Crystal; Symmetry; System; Functional; Remark; Result
GeSi3; P-4m2; In on Si's site, an ordered alloy, on the 2g site with 2 Si + 2 Ge neighbours at a mean 2.38 Å; r2SCAN with HSE06 band edges; "may be too deep; only probably shallow; this method missed its lab check"; "(0/−1) thermodynamic transition level above the valence band edge 0.06 eV; (0/−1) thermodynamic transition level below the conduction band edge 0.87 eV"
ion-pair dissociation of gaseous CuCl into Cu⁺ and Cl⁻ by electron impact; -; -; B2GP-PLYP-D3(BJ)//ωB97X-D3(BJ); not checked against measurements; minimum energy thermochemically required for the reaction at 0 K 7.97 eV
the aqueous equilibrium C5H2F6O2 ⇌ C5HF6O2⁻ + H⁺; -; ligand, in any protonation state: hexafluoroacetylacetonate; ωB97M-V/SMD//B3LYP-D4 with 12 explicit outer waters plus a DLPNO-CCSD(T) correction found without them; the method's mean absolute error on like measurements is 1.0 log units; dissociation constant (pKa, 25 °C) -1.2
CoSi; P213; free-standing 0.88 nm thick (100) film, 16 atomic layers, both faces Co/Si-terminated and cut 0.87 Å above the next Co/Si layer, 300 K, current along the less conductive in-plane <100> axis; RPBE on rescaled r2SCAN geometries; "not checked against measurements; functionals differ widely on its moments"; "ballistic conductance divided by width (G_b/W) 4.03 G₀/nm; ballistic conductance per unit cross-sectional area 0.351 ×10¹⁵ S/m²; specific ballistic conductance (G/A) divided by its bulk value 4.66; σ/σ_bulk (same constant τ) 3.93; ballistic conductance fraction max(G↑, G↓)/(G↑ + G↓) 56 %"
short-circuited capacitor of tetragonal P4mm PbTiO₃(001) with TiN(001) electrodes; -; 16 cation planes thick, ending in TiO2 below and PbO above, rock-salt TiN strained to fit the film, abrupt single-domain model, polarized toward the top interface; r2SCAN+rVV10; "not checked against measurements; the electrode is strained by up to 8.1%; carriers spilled into the film in r2SCAN+rVV10, so barriers and fields reflect a pinned band edge, not the interface"; P_z(E = 0) of the mid-film structure 87.8 μC/cm²
bilayer of H-WSTe (S-W-Te from the bottom) on MoSe2 with its upper layer shifted 7/12 of the cell's long diagonal from AbA AcA stacking; -; sites lettered from the bottom, anions in capitals, strained to a common lattice, AbA BaB is at 1/3; r2SCAN+rVV10; not checked against measurements; "stacking energy relative to AbA BaB 17.08 meV per unit cell; perpendicular distance between facing atomic planes of neighbouring layers 3.235 angstrom; electrostatic potential jump from the vacuum below to the vacuum above 1419.1 mV"
an isolated pair of neutral Co and Cu atoms; -; lowest electronic state found, relative to the separate atoms; scalar-relativistic r2SCAN; not checked against measurements; "potential energy of interaction with the atoms 0.25 Å apart 8298.1 eV; potential energy of interaction with the atoms 0.3 Å apart 5368.8 eV; potential energy of interaction with the atoms 0.35 Å apart 3670.5 eV; potential energy of interaction with the atoms 0.4 Å apart 2528.9 eV; potential energy of interaction with the atoms 0.45 Å apart 1727.3 eV; potential energy of interaction with the atoms 0.5 Å apart 1205.8 eV"
amorphous Al2O3 with 7.2 OH per nm²; -; reaction O-H* + GeH4 → O-GeH3* + H2, 1.11 nm² cell, gas at 10 Pa; transition-state theory on rev-vdW-DF2//r2SCAN+rVV10; "this method missed its lab check on sticking probabilities; a higher saddle may lie on the way; a lower path may exist; includes a surface proton's move; one patch of a glass that a learned potential made; other bonds change too; the slab has a lower form"; "E_a(from adsorbed state, 250 °C) in the Arrhenius rate law 1.52 eV; common logarithm of the forward reaction rate coefficient (per second, from the adsorbed state) at 250 °C -3.8"
amorphous In-Ga-Zn-O (In:Ga:Zn = 1:3:6); -; "Zn atom (bonded to 3 O; 3.34 Å from the defect) at an O vacancy holding one H (charge -1; as H on metal; the missing O was bonded to 1 Ga and 2 Zn; nearest metals Ga at 1.5 Å, Zn at 1.7 Å, Zn at 1.8 Å, Zn at 2.7 Å and Ga at 3.3 Å)"; LAK on r2SCAN geometries; "such values missed their lab check; a learned potential made the glass; metals trap two of the electrons, and in HSE06 such forms are almost never as stable as charge +1"; ⁶⁷Zn quadrupole coupling constant (C_Q) 57.4 MHz
polar Pca2_1 ZrO₂(111) slab between the (0001) faces of two ruthenium electrodes shorted together; -; 6 cation planes thick, hcp Ru strained to fit the film, abrupt single-domain model, polarization counted from cubic fluorite, polarized from bottom to top, with one O vacancy in the outermost layer at the top interface, one per 46 Å², neutral cell, planes counted from the interface that the polarization points away from; r2SCAN+rVV10; not checked against measurements; "shift of the local bands in cation layer 1 caused by the defect, measured from the Fermi energy -0.03 eV; shift of the local bands in cation layer 2 caused by the defect, measured from the Fermi energy -0.06 eV; shift of the local bands in cation layer 3 caused by the defect, measured from the Fermi energy -0.10 eV; shift of the local bands in cation layer 4 caused by the defect, measured from the Fermi energy -0.12 eV; shift of the local bands in cation layer 5 caused by the defect, measured from the Fermi energy -0.13 eV; shift of the local bands in cation layer 6 caused by the defect, measured from the Fermi energy -0.02 eV"
gaseous PFBr; -; name: bromofluorophosphorus; ωB97X-D3(BJ); -; "r(P-F) 1.594 angstrom; r(P-Br) 2.188 angstrom; Br–P–F interatomic angle 100 deg"
planar-constrained hexagonal h-GaN with 33.3% of the cations replaced by In; -; film constrained in plane to the (0001) net of the wurtzite phase, equibiaxial strain -3%, alloy modeled by one Ga₃₂In₁₆N₄₈ SQS; r2SCAN+rVV10; -; "cell volume normalized per cation site 26.79 Å³; ratio of lattice constants c/a 1.894; average in-plane normal stress, (σ_1 + σ_2)/2, tension positive -11.9 GPa"
the reaction H2* → 2 H* on Si-terminated HfSi(210) (axes b < c < a); -; -; rev-vdW-DF2; not checked against measurements; reaction energy at infinite separation of the adsorbed species -0.09 eV
RhCl(CO) adsorbed on Rh(111) with an N precoverage of 6.0 nm⁻²; -; supercell area of 1.01 nm²; rev-vdW-DF2; the layer has a lower arrangement that the search missed; "Bader net charge Q_ads 0.13 e; adsorption-induced work function change -0.12 eV; ω_max of the adsorbate (harmonic) 2010 cm^-1"
*SiCl₂CH₃ decomposition to *CH₃ + *SiCl₂ over the Si-terminated (021) facet of ZrSi₂ (lattice constants c < a < b); -; -; harmonic transition-state theory on rev-vdW-DF2; this method missed its lab check on barriers; "log10 of the forward rate constant in s⁻¹ at 200 °C -3.6; log10 of the forward rate constant in s⁻¹ at 300 °C -0.8; log10 of the forward rate constant in s⁻¹ at 400 °C 1.2; 300 °C reverse rate constant per site at unit coverages, log10(k/s⁻¹) -3.0"
bare Ru(0001); -; Si atom (bonded to H and 3 Cl) of intact adsorbed SiHCl3, coverage 0.99 per nm²; r2SCAN ΔSCF on r2SCAN+rVV10 geometries; "its lab check passed, but had no case like this; at best metastable, as a reacted form is lower"; Si 2p3/2 core-electron binding energy (CEBE) from E_F on a scale anchored to one measured line 103.07 eV